PBEsol+D3(BJ) gives a gallium atom occupying a germanium lattice site in GeSi₂O₆ [C2/c] (substitution level 1/4) a net spin magnetic moment per cell of 1 Bohr magnetons and a highest spin magnetic moment among all atomic sites of 0.097 Bohr magnetons. HLE17 predicts that an yttrium atom occupying a tungsten lattice site in 2H-tungsten telluride (substitution level 1/8) (remark: doubtful) has a net spin magnetic moment per cell of 0.978 Bohr magnetons. mTASK predicts that a platinum atom occupying a lithium lattice site in lithium manganese bromide (Li₂MnBr₄) [Cmmm] (substitution level 1/8) has a net spin magnetic moment per cell of 21 Bohr magnetons and a highest spin magnetic moment among all atomic sites of 4.678 Bohr magnetons. HISS predicts that a neutral Zn vacancy (site 1 of 3) in MgCd4Zn3O8 [P3m1] (48-atom cell) has a net spin magnetic moment per cell of 2 Bohr magnetons and a highest spin magnetic moment among all atomic sites of 0.833 Bohr magnetons. BEEF-vdW gives a copper atom occupying a magnesium lattice site (next to 1 S and 3 Se) in MgCdSSe [Cm] (substitution level 1/8) (remark: doubtful: the moment doesn't fit the electron count, so bands are partly filled on this k-mesh) a net spin magnetic moment per cell of 0.552 Bohr magnetons and a highest spin magnetic moment among all atomic sites of 0.186 Bohr magnetons. r2SCAN+D4 predicts that H substituting for O (site 1 of 3) in Bi2SO6 [C2/c] (4.17% H) has a net spin magnetic moment per cell of 1 Bohr magnetons and a highest spin magnetic moment among all atomic sites of 0.191 Bohr magnetons. PBE0 gives a neutral antimony-site vacancy (site 3 of 5) in BiSb₅Te₉ [P3m1] (periodic cell with 45 atoms) (remark: doubtful) a net spin magnetic moment per cell of 1 Bohr magnetons. DFT-PBEsol predicts that a neutral scandium-site vacancy in thortveitite (scandium disilicate) [C2/m] (periodic cell with 33 atoms) has a net spin magnetic moment per cell of 3 Bohr magnetons and a highest spin magnetic moment among all atomic sites of 0.404 Bohr magnetons. TM gives a neutral silicon-site vacancy (site 2 of 7) in ordered Sn₀.₂₅Ge₀.₃₁₂₅Si₀.₄₃₇₅ [P3m1] (periodic cell with 48 atoms) (remark: doubtful: the moment doesn't fit the electron count, so bands are partly filled on this k-mesh) a net spin magnetic moment per cell of 0.703 Bohr magnetons and a highest spin magnetic moment among all atomic sites of 0.071 Bohr magnetons. DFT (r2SCAN) predicts that an arsenic atom occupying a sulfur lattice site in uranium oxysulphide (UOS) [P4/nmm] (substitution level 1/8) has a net spin magnetic moment per cell of 15 Bohr magnetons and a highest spin magnetic moment among all atomic sites of 1.971 Bohr magnetons. r2SCAN+rVV10 gives a manganese atom occupying an antimony lattice site (site 4 of 4) in Sb₄Te₃ [R3̄m] (Mn doping level: 3.12%) (remark: doubtful: the moment doesn't fit the electron count, so bands are partly filled on this k-mesh) a net spin magnetic moment per cell of 4.937 Bohr magnetons and a highest spin magnetic moment among all atomic sites of 4.516 Bohr magnetons. EV93 gives a niobium atom occupying a germanium lattice site in Fr₂GeP₂ [Ibam] (Nb doping level: 25%) a net spin magnetic moment per cell of 0.995 Bohr magnetons and a highest spin magnetic moment among all atomic sites of 0.602 Bohr magnetons. r2SCAN+rVV10 gives a tellurium atom occupying a silicon lattice site in C40 chromium disilicide (substitution level 1/18) a net spin magnetic moment per cell of 2 Bohr magnetons and a highest spin magnetic moment among all atomic sites of 0.670 Bohr magnetons. r2SCAN+D4 predicts that a phosphorus atom occupying a sulfur lattice site (site 1 of 2) in In₆TeS₂Se₃ [P3m1] (P doping level: 25%) (remark: doubtful) has a net spin magnetic moment per cell of 0.163 Bohr magnetons and a highest spin magnetic moment among all atomic sites of 0.062 Bohr magnetons. DFT (LDA) predicts that K substituting for La in monoclinic LaTaO4 [P21/c] (1 in 4) (remark: doubtful: the run may have ended in a false, metastable or unconverged electronic or spin state) has a net spin magnetic moment per cell of 0.000 Bohr magnetons and a highest spin magnetic moment among all atomic sites of 0.000 Bohr magnetons. HISS predicts that a rhenium atom occupying an indium lattice site (3-fold site) in indium selenide (In₃Se₄) [R3̄m] (substitution level 1/12) (remark: doubtful: the k-mesh, or the interpolation on it, may be too coarse) has a net spin magnetic moment per cell of 2.718 Bohr magnetons and a highest spin magnetic moment among all atomic sites of 2.036 Bohr magnetons.